## t-ZrO2 (112) slab in vacuum (P42/nmc, 8 cation layers), hkl in the 3.6 × 3.6 × 5.2 Å cell setting, 1 NH3/37 Å² adsorbed on each face
r²SCAN+rVV10 results
remark: not checked against measurements; it may have no barrier to the lower form; sensitive to the arrangement of H; only metastable; the k-mesh can miss a band edge
ionization energy of the surface with the higher vacuum level: 6.14 eV
ionization energy of the surface with the lower vacuum level: 6.01 eV
electron affinity (EA) at the higher-vacuum-level face: 2.59 eV
electron affinity Eea of the termination with the lower vacuum energy: 2.45 eV
calculated VBM–CBM gap (counting any surface states): 3.5 eV

## nitrogen substituting for oxygen in amorphous indium gallium zinc oxide (In:Ga:Zn = 3:2:1), for EF at the conduction band minimum and ½N2 and ½O2 reservoirs, at the oxygen site formerly bound to gallium at 1.98 and 2.11 Å and indium at 2.12 and 2.19 Å
r2SCAN results
remark: a learned potential made the glass; not checked against measurements, and a related check on crystals missed; a single hole may be bound too weakly; one site in one model
energy of formation for charge state 0: 4.76 eV

## diamond cubic silicon, Li(i), 1×10²⁰ cm⁻³ of defects in the +1 charge state, neglecting phonon-carrier scattering
PBEsol (partly with r²SCAN force constants) + T-matrix and Boltzmann transport results
remark: the same calculation in r2SCAN missed its lab check on dopants that give free carriers
average rate of phonon scattering by defects at 1 THz: 0.012 ns⁻¹
average rate of phonon scattering by defects at 1.5 THz: 0.067 ns⁻¹
average rate of phonon scattering by defects at 2 THz: 0.26 ns⁻¹
average rate of phonon scattering by defects at 3 THz: 5.0 ns⁻¹
average rate of phonon scattering by defects at 4 THz: 29 ns⁻¹
average rate of phonon scattering by defects at 6 THz: 59 ns⁻¹

## polar orthorhombic HfO2 (space group 29) with cation-site Nd at 6.25% and compensating O vacancies on 1.56% of the O sublattice, unstressed, one Hf30Nd2O63 special quasi-random structure, single-domain, long axis labelled 1, positive 3 along the polarization relative to the fluorite parent phase
LDA results
remark: not checked against measurements
elastic tensor component C44: 90 GPa
elastic tensor component C55: 88 GPa
elastic tensor component C66: 124 GPa

## InGaZnO4 (amorphous, low density, 4.75 g/cm³), O atom (bonded to 3 In and 1 Zn; 2.61 Å from the defect) at an O vacancy holding one H (charge +1; as H on metal; the missing O was bonded to 1 In, 2 Ga and 1 Zn; nearest metals Ga at 1.9 Å, Ga at 2.2 Å, In at 2.3 Å, Zn at 2.5 Å and Ga at 3.0 Å)
r2SCAN results
remark: not checked against measurements; a learned potential made the glass; without the cell's charged background, about 0.2 eV higher per unit of positive charge; with the core hole its sign may differ
initial-state chemical shift of the O 1s binding energy from its mean in the defect-free film: 0.41 eV
initial-state O 1s core-level binding energy shift relative to the same atom in the defect-free structure: 0.32 eV

## sapphire (alumina), Si(Al)-V(O) associate, charge -1, atom: Si with 2 O at 1.84 to 1.87 Å and 1 Al at 2.34 Å, part of the defect
PBEsol ΔSCF on r²SCAN geometries results
remark: such values missed their lab check; the frozen core may make Si's shifts 10 to 20% too large
ΔEB(Si 2p) relative to Si_Al (q = +1): -4.19 eV

## amorphous In-Ga-Zn oxide (In:Ga:Zn = 2:2:1), O atom (of a hydroxyl; neighbours Zn at 1.98 Å (which has 4 O), In at 2.16 Å (5 O); H at 0.983 Å; 0.98 Å from the defect) at interstitial H (charge -1; as a hydroxyl; nearest metals In at 2.5 Å, Zn at 2.5 Å, In at 2.9 Å, Zn at 3.0 Å and In at 3.2 Å)
r2SCAN results
remark: such values missed their lab check; a learned potential made the glass; metals trap two of the electrons, and in HSE06 such forms are almost never as stable as charge +1; includes a lasting rearrangement of the glass
electric quadrupole coupling constant C_Q of the O-17 nucleus: 5.42 MHz
asymmetry ηQ of the quadrupole coupling tensor: 0.72

## amorphous HfO2 with 6.7 OH per nm², O atom (bonded to H and C; donating an H bond to O) of intact adsorbed acetylacetone (enol), coverage 0.84 per nm²
PBEsol ΔSCF on r²SCAN+rVV10 geometries results
remark: its lab check passed, but had no case like this; one small patch, and a learned potential made the glass
BE(O 1s) relative to E_vac of the surface prior to adsorption (single-line experimental calibration): 538.48 eV
ΔEB(O 1s) relative to the substrate line: 3.96 eV

## low-cristobalite SiO2 (101) facet terminated by single silanols at 4.9/nm², Hf atom (in C6H20Hf2N3O3; bonded to 3 O, and to 2 O of the surface) of the adsorbed product of the step Hf-O-H* + Hf(NMe2)4 → Hf-O-Hf(NMe2)3* + HNMe2 (earlier: HfCl4 binds at O-H and loses Cl as HCl, then H2O replaces the grafted group's Cl with OH, releasing HCl (three times)), 0.61 nm⁻² coverage
r²SCAN ΔSCF on r²SCAN+rVV10 geometries results
remark: not checked against measurements; the product may have lower forms; less sure, as electrons probably drifted into a level that the hole pulls down; less sure for a transition metal in a compound
Hf 4f7/2 CLS (reference: Hf bonded to 4 N in gas-phase TDMAHf): 2.24 eV
final-state (screening) part of the Hf 4f7/2 shift (relative to Hf bonded to 4 N in gaseous Hf(NMe2)4): -0.03 eV

## abstraction reaction SiH4 + H → SiH3 + H2 in the gas phase
PBE0-D3(BJ)//ωB97X-D3(BJ) results
ΔH_rxn at 298 K: -49.0 kJ mol⁻¹

## wurtzite ZnO (P63mc), Co on Zn's site, charge +1, spin 2, about Cs symmetry, nucleus: Co with 4 O at 1.86 to 1.89 Å, part of the defect and with the most spin
HSE06 results
remark: transition-metal guests' couplings missed their lab check; the orbital term is left out, and may be large
A_iso(⁵⁹Co): -159 MHz
b(⁵⁹Co) (defined by A∥ = a + 2b): 45.9 MHz

## Ru(0001) surface with a 1/4 ML p(2×2) oxygen adlayer in hcp hollow sites, P atom (in PH2; bonded to 2 H, and to 3 Ru of the surface) of reacted PH3 (split into PH2 (on Ru) and H (on Ru)), 0.99 nm⁻² coverage
r²SCAN+rVV10 results
remark: other products may be lower
P–H bond length: 1.41 angstrom
shortest P–Ru_surf bond distance: 2.28 angstrom
longest adsorbate–surface P–Ru bond: 2.77 angstrom
z − z(top heavy atom of the adsorbate-free surface): 0.8 angstrom

## clean (001) surface of C54-TiSi2, HfCl4 adsorbed on a full inhibitor layer of 3-hexyne (bound by hexyne → C6H9* + H*; 2.6 per nm²), simulation cell cross-section 1.57 nm²
transition-state theory on r²SCAN+rVV10 results
remark: not checked against measurements; the slab has a lower form; with estimated vibrations
common logarithm of k_des in s⁻¹ for the molecularly adsorbed species leaving intact at 150 °C: 12.4

## the gas-phase dissociative ionization e⁻ + NiHCl → NiH⁺ + Cl + 2 e⁻
r²SCAN-D4//ωB97X-D3(BJ) results
remark: not checked against measurements
thermochemical reaction threshold ΔE(0 K): 12.24 eV

## gas-phase dissociative ionization e⁻ + GeMeBr2 → GeMeBr + Br⁺ + 2 e⁻
ωB97M-V//ωB97X-D3(BJ) results
remark: not checked against measurements
thermochemical reaction threshold ΔE(0 K): 13.65 eV

## amorphous gallium-zinc oxide (1:2 Ga:Zn), Zn atom (bonded to 4 O at 1.93 to 2.18 Å), undefected host, quenched structure no. 2
r²SCAN with semicore states results
remark: such values missed their lab check; a learned potential made the glass
⁶⁷Zn C_Q: 25.4 MHz

## monoclinic HZO (HfZrO4) (P21), P(O), ordered alloy structure, 2a position with a local environment of 2 Zr, 1 Hf and 1 O, site–neighbour distances averaging 2.21 Å
HSE06 results
nearest-neighbour P–Zr distance, charge state -1: 2.37 angstrom
magnitude of the P displacement from its lattice site for defect charge -1: 0.60 angstrom

## argutite (germanium dioxide), V(Ge), charge 0, spin 1, about Cs symmetry, nucleus: Ge with 6 O at 1.78 to 2.13 Å, 2.83 Å from the atom with the most spin
DD-PBE0 on HSE06 geometries results
remark: a lower, rearranged state exists; the state is in doubt; the ground state is unsure; the isotropic part lacks core polarization
isotropic component of the germanium-73 hyperfine tensor: 0.52 MHz
uniaxial part (A∥ − A_iso)/2 of the Ge-73 hyperfine tensor: -0.55 MHz

## Cu (Fm-3m), under a constant hydrostatic pressure of 4 GPa, in tension along [111], other stresses relaxed, stress and strain counted from the hydrostatic state
RPBE results
remark: past the first instability in r2SCAN
tensile stress (true) at 27.5% extension: 22.2 GPa
tensile stress (true) at 30% extension: 21.3 GPa

## a 6-atom Ag cluster on Ir(111), lowest flat-lying form
r²SCAN+rVV10 results
shortest Ag-Ag distance in the cluster: 2.81 angstrom
d_min to surface Ir: 2.72 angstrom
cluster net charge from Bader analysis: 0.64 e
Hirshfeld net spin population N↑ − N↓ of the cluster: 0.0 μB
adhesion energy from a single-point free-cluster reference at the supported geometry (positive if bound): 9.73 eV

## gas-phase reaction Y(dmap)3 → Y(dmap)2 + dmap, dmap: 1-dimethylamino-2-propoxo
a collision-limit estimate on ωB97M-V//PBE0-D3(BJ) results
remark: not checked against measurements; the functionals disagree widely
log10(k∞,max/s⁻¹) at 200 °C: -39.6
log10(k∞,max/s⁻¹) at 300 °C: -29.0
log10(k∞,max/s⁻¹) at 400 °C: -21.4

## the reaction AlClI2* → AlI2* + Cl* on Al-terminated Al3Ta(110)
harmonic transition-state theory on optB88-vdW//rev-vdW-DF2 results
remark: the same calculation in rev-vdW-DF2 missed its lab check on barriers; no saddle was found on the path
log10(kf/s⁻¹) at 200 °C: 9.2
log10(kf/s⁻¹) at 300 °C: 10.0
log10(kf/s⁻¹) at 400 °C: 10.6
log10 of the backward rate constant in site⁻¹ s⁻¹ at 300 °C and unit coverages: 13.1
log10 of the reactive sticking coefficient at 300 °C: 0.0

## the reaction CH3CCHC* → CH2CCHC* + H* on Co(0001)
RPBE//rev-vdW-DF2 results
remark: not checked against measurements
ΔrE for separately adsorbed species: 0.14 eV

## tetragonal perovskite barium titanate, P(O), substitutional site 1b, coordination number 2 with Ti ligands, mean bond length at the site 2.05 Å
DD-RSH-CAM results
remark: the perfect host is probably unstable at 0 K; a further charge may be stable; this method missed its lab check
highest stable charge state: 5 e
lowest stable charge state q: -1 e